{"compound": "AuScSnSe₃", "space_group": "Pnma, no. 62", "system": "Au-197 Mossbauer data", "method": "r²SCAN+rVV10", "quadrupolar splitting for Au [mm/s]": -4.30, "Au-site Vzz [×10²¹ V/m²]": -40.5, "EFG asymmetry parameter η at the Au site": 0.07}
{"compound": "Ir₂Zn₆Ga", "space_group": "C2/m, no. 12", "system": "Ir-193 Mossbauer data", "method": "DFT (r2SCAN)", "quadrupolar splitting for Ir [mm/s]": -1.81, "Ir-site Vzz [×10²¹ V/m²]": -10.9, "EFG asymmetry parameter η at the Ir site": 0.69}
{"compound": "CoNi₂Ir", "space_group": "Pmm2, no. 25", "system": "Ir-193 Mossbauer data", "method": "DFT (r2SCAN)", "quadrupolar splitting for Ir [mm/s]": -1.33, "Ir-site Vzz [×10²¹ V/m²]": -8.42, "EFG asymmetry parameter η at the Ir site": 0.40}
{"compound": "Ba₃Sr₃AuIn₂", "space_group": "P6̄2m, no. 189", "system": "Au-197 Mossbauer data", "method": "DFT (r2SCAN)", "quadrupolar splitting for Au [mm/s]": 1.95, "Au-site Vzz [×10²¹ V/m²]": 18.4, "EFG asymmetry parameter η at the Au site": 0.00}
{"compound": "Nb₂RhAu", "space_group": "P4/mmm, no. 123", "system": "Au-197 Mossbauer data", "method": "DFT (r2SCAN)", "quadrupolar splitting for Au [mm/s]": -0.87, "Au-site Vzz [×10²¹ V/m²]": -8.17, "EFG asymmetry parameter η at the Au site": 0.00}
{"compound": "NiCu₂Au", "space_group": "Pmmm, no. 47", "system": "Au-197 Mossbauer data", "method": "DFT (r2SCAN)", "quadrupolar splitting for Au [mm/s]": 1.44, "Au-site Vzz [×10²¹ V/m²]": 13.5, "EFG asymmetry parameter η at the Au site": 0.04}
{"compound": "SrAu₄Ge₂", "space_group": "C2/m, no. 12", "system": "Au-197 Mossbauer data", "method": "DFT (r2SCAN)", "quadrupolar splitting for Au [mm/s]": -2.36, "Au-site Vzz [×10²¹ V/m²]": -22.1, "EFG asymmetry parameter η at the Au site": 0.20}
{"compound": "WRuRhIr", "space_group": "Pmmm, no. 47", "system": "Ir-193 Mossbauer data", "method": "DFT (r2SCAN)", "quadrupolar splitting for Ir [mm/s]": 0.60, "Ir-site Vzz [×10²¹ V/m²]": 3.81, "EFG asymmetry parameter η at the Ir site": 0.34}
{"compound": "Ni7Ir2Cu2", "space_group": "P-1", "system": "193Ir Mössbauer spectrum", "method": "DFT (r2SCAN)", "quadrupolar splitting for Ir [mm/s]": 0.29, "Ir-site Vzz [×10²¹ V/m²]": 1.88, "EFG asymmetry parameter η at the Ir site": 0.02}
{"compound": "CaAuInAl", "space_group": "C2/m", "system": "197Au Mössbauer spectrum", "method": "DFT (r2SCAN)", "quadrupolar splitting for Au [mm/s]": 0.87, "Au-site Vzz [×10²¹ V/m²]": 7.45, "EFG asymmetry parameter η at the Au site": 0.79}
{"compound": "AuAsSe", "space_group": "P2₁/c, no. 14", "system": "Au-197 Mossbauer data", "method": "r²SCAN+rVV10", "quadrupolar splitting for Au [mm/s]": 3.07, "Au-site Vzz [×10²¹ V/m²]": 28.7, "EFG asymmetry parameter η at the Au site": 0.20}
{"compound": "Sr₂AuZnN", "space_group": "P2₁/m, no. 11", "system": "Au-197 Mossbauer data", "method": "DFT (r2SCAN)", "quadrupolar splitting for Au [mm/s]": 2.80, "Au-site Vzz [×10²¹ V/m²]": 23.8, "EFG asymmetry parameter η at the Au site": 0.84}